Simulation summary

Nb2GeSn in P-6m2 was studied in r²SCAN, where its formation energy per atom equals 1.03 eV/atom. Within AM05, hexagonal Ca<sub>2</sub>Y<sub>2</sub>CAs<sub>2</sub> in P-6m2 (remark: doubtful: it includes the strain energy of another functional's geometry) is found to have a formation energy per atom of -0.59 eV/atom. Within LDA, orthorhombic In<sub>2</sub>PAs in Pmm2 is found to have a formation energy per atom of -0.20 eV/atom. monoclinic Ag<sub>2</sub>In<sub>2</sub>Si in Cm was studied in AM05 (remark: doubtful: it includes the strain energy of another functional's geometry), where its formation energy per atom equals 0.17 eV/atom. Within PBE, orthorhombic Sr<sub>5</sub>Rh<sub>10</sub>Co<sub>4</sub>Si<sub>10</sub> in Fmmm is found to have a formation energy per atom of -0.74 eV/atom. Within PBE, orthorhombic WCr<sub>2</sub>B<sub>3</sub> in Cmcm is found to have a formation energy per atom of -0.46 eV/atom. hexagonal HfSiC<sub>2</sub> in P6<sub>3</sub>mc was studied in r²SCAN, where its formation energy per atom equals -0.19 eV/atom. Within r2SCAN+D3(BJ), monoclinic SnZnO<sub>2</sub> in P2<sub>1</sub>/m is found to have a formation energy per atom of -1.35 eV/atom. orthorhombic perovskite BaTiO<sub>3</sub> was studied in PBEsol (remark: doubtful: it includes the strain energy of another functional's geometry), where its formation energy per atom equals -3.18 eV/atom. In experiments on BaTiO3 (P4mm), the formation enthalpy is -1659.8 kJ/mol (298 K). Within PET-OMat-S (machine-learned potential), trigonal Zn<sub>3</sub>SeTe<sub>2</sub> in P-3m1 is found to have a formation energy per atom of -0.24 eV/atom. KBeN in Cmce was studied in r2SCAN+D4, where its formation energy per atom equals -0.65 eV/atom. cubic Cr<sub>6</sub>FeNi in Pm-3 was studied in SevenNet-l3i5 (machine-learned potential), where its formation energy per atom equals 0.00 eV/atom. orthorhombic La<sub>2</sub>LuNbO<sub>7</sub> in Ama2 was studied in MACE-MPA-0 (machine-learned potential), where its formation energy per atom equals -3.48 eV/atom. BaZn2B2 in I4/mmm was studied in RPBE (remark: doubtful: it includes the strain energy of another functional's geometry), where its formation energy per atom equals 0.29 eV/atom. orthorhombic SnGe<sub>2</sub>SiO<sub>8</sub> in Cmm2 was studied in PBE (remark: doubtful: it includes the strain energy of another functional's geometry), where its formation energy per atom equals -1.65 eV/atom. Within LDA, In3GaAs3Sb in Amm2 is found to have a formation energy per atom of -0.15 eV/atom.